hybrid DFT (HSE06) run on ZB gallium arsenide, Ga-site vacancy adjacent to an O dopant on an As site (V_Ga–O_As), -1 charge state, S = 1/2, symmetry close to Cs finished: net spin on all the As atoms = 0.84 electrons, net spin on all the Ga atoms = 0.15 electrons, net spin on all the O atoms = 0.00 electrons
PBEsol on HSE06 geometries run on 4H-silicon carbide, N dopant on a C site adjacent to an As dopant on a Si site (N_C–As_Si), 4H crystal, complex on hexagonal (h) carbon and cubic (k) silicon sites, Q = +1, electron spin 1/2, roughly Cs geometry finished: net spin on all the As atoms = 0.33 electrons, net spin on all the C atoms = 0.26 electrons, net spin on all the N atoms = 0.22 electrons, net spin on all the Si atoms = 0.18 electrons